Calculated properties

Q: What does rev-vdW-DF2 give for a single indium adatom on the clean (001) face of tetragonal W2N isostructural with β-Mo2N (remark: the surface is metastable, as it has a lower form)?
A: The distance to the nearest W atom (at its lowest site) is 2.90 Å, the height above the clean surface's outermost atom (at its lowest site) is 1.72 Å, the Bader charge (at its lowest site) is -0.01 e and the magnitude of its Hirshfeld spin moment (at its lowest site) is 0.00 μB.

Q: What does r²SCAN ΔSCF give for a metal with a share of the trapped electrons at an O vacancy (charge 0) in In-Zn-O in the amorphous phase (In:Zn at. ratio 1:1) (remark: not checked against measurements; a learned potential made the glass; some sites may ionize in a larger cell; some sites aren't minima in HSE06; some sites include a lasting rearrangement of the glass)?
A: The core-level In 3d binding-energy shift (relative to its element's mean in the defect-free film, mean over 26 sites where that is In) is -0.20 eV, the core-level In 3d binding-energy shift (relative to its element's mean in the defect-free film, lowest of 26 sites where that is In) is -0.63 eV, the core-level In 3d binding-energy shift (relative to its element's mean in the defect-free film, highest of 26 sites where that is In) is 0.20 eV, the scatter (1σ) of the core-level In 3d binding-energy shift (over 26 sites where that is In) is 0.23 eV, the core-level In 3d binding-energy shift (relative to its element's mean in the defect-free film, mean over the 10 sites where it's bonded to 3 O) is -0.18 eV and the core-level In 3d binding-energy shift (relative to its element's mean in the defect-free film, mean over the 10 sites where it's bonded to 4 O) is -0.18 eV.

Q: What does r²SCAN+rVV10 give for an N atom (bonded to N and C, and to Hf of the surface) of intact adsorbed benzotriazole on fluorinated (-111) face of monoclinic-phase HfO2 carrying 18.3 fluorine atoms per square nanometer (coverage 0.76 per nm²) (remark: the surface is metastable, as it has a lower form; a bond of the surface opens)?
A: The bond length N-N is 1.30 Å, the bond length N-C is 1.36 Å, the bond length N-Hf (to the surface) is 2.31 Å and the height above the adsorbate-free surface's top heavy atom is -0.1 Å.

Q: What does transition-state theory on HSE06-D3(BJ)//r²SCAN+rVV10 give for the etch step (*Ge)2(*GeH)Ge• + CH3F(g) → (*Ge)2(*GeH)GeF + CH3(g) (the dangling bond taking F from CH3F) on Ge(100)-(2×1), with one H on each dimer atom (1.28 nm² cell) (remark: this method missed its lab check on barriers; semilocal DFT tends to lower or remove radicals' barriers)?
A: The log10 of the rate of crossing the barrier in s⁻¹ (from the gas at 1 Torr, per free site, 25 °C) is -13.4, the log10 of the rate of crossing the barrier in s⁻¹ (from the gas at 1 Torr, per free site, 250 °C) is -5.8, the log10 of the rate of crossing the barrier in s⁻¹ (from the gas at 1 Torr, per free site, 600 °C) is -1.5, the log10 of the rate constant of crossing the barrier in s⁻¹ (from the adsorbed state, 25 °C) is -7.1 and the log10 of the rate constant of crossing the barrier in s⁻¹ (from the adsorbed state, 250 °C) is 1.5.

Task: estimate the DD-PBE0 on HSE06 geometries result for a defect pair of hafnium incorporated on the germanium sublattice and silicon incorporated on the germanium sublattice in α-quartz GeO2 (charge +1, spin 1/2, about C1 symmetry, nucleus: Ge with 4 O at 1.73 to 1.74 Å, 4.4 Å from the atom with the most spin) (remark: HSE06, which gave the structure, may spread the hole too far; the isotropic part lacks core polarization).
Answer: isotropic ⁷³Ge hyperfine coupling a 0.97 MHz and axial ⁷³Ge hyperfine coupling b (A∥ = a + 2b) -0.03 MHz

Task: estimate the DD-r²SCAN + one-dimensional multiphonon theory with HSE06 coupling result for a defect pair of magnesium incorporated on the silicon sublattice and a carbon self-interstitial in 4H-SiC (on the quasi-cubic site of Si, net spin 1 μB at charge +1 and 0 μB at charge 0, in a metastable form at charge 0) (remark: it has rearranged away from the named sites; other routes probably dominate; such values missed their lab check badly, and real capture can be far faster).
Answer: direct multiphonon capture cross-section at 300 K (electron capture at charge +1) 4.3e-22 cm²

Task: estimate the r2SCAN result for polar orthorhombic (Pca21) ZrO2 with N on 1.56% of the anion sites and Cl on 1.56% of the anion sites (stress-free, Zr32O62NCl cell, lowest unconstrained path found for polarization reversal in 32 formula units) (remark: not checked against measurements).
Answer: switching barrier 40.9 meV per formula unit

Q: What does r²SCAN-D4//ωB97X-D3(BJ) give for the gas-phase dissociative ionization e⁻ + Pt(CO)3(CNMe) → Pt(CO)3 + CNMe⁺ + 2 e⁻ (CNMe: methyl isocyanide) (remark: not checked against measurements)?
A: The thermochemical threshold energy at 0 K is 12.07 eV.